## Y4Cu4Se3STe4 (Pm, No. 6)
PET-MAD-S 1.6 (machine-learned potential) results
G_H: 12.48 GPa
VRH Young's modulus: 32.90 GPa
Voigt-Reuss-Hill Poisson ratio ν_VRH: 0.318
polycrystalline P-wave velocity: 2.919 km/s
polycrystalline transverse sound velocity: 1.508 km/s
Θ_D (elastic): 169.1 K

## TaIr2Co (Ama2)
SevenNet-0 (machine-learned potential) results
G_H: 57.60 GPa
VRH Young's modulus: 162.0 GPa
Voigt-Reuss-Hill Poisson ratio ν_VRH: 0.407
polycrystalline P-wave velocity: 4.497 km/s
polycrystalline transverse sound velocity: 1.784 km/s
Θ_D (elastic): 247.8 K